Crystal  Space group  System  Method  Remark  Result
NaW2O5(AsO4)  P212121  N on O's site  the study of a defect (r²SCAN, against HSE06's band edges)  -  acceptor PL peak energy 0.33 eV
HfZrN2IBr  No. 6  carbon substitutional on nitrogen  r²SCAN+rVV10, against HSE06's band edges  -  acceptor PL peak energy 1.93 eV; classical carrier capture barrier ΔEb 2.97 eV
AlPaBr6Cl2  No. 5  selenium substitutional on bromine  the study of a defect (r²SCAN+rVV10, against HSE06's band edges)  relaxed again to a volume 11% smaller than its try's  acceptor PL peak energy 1.11 eV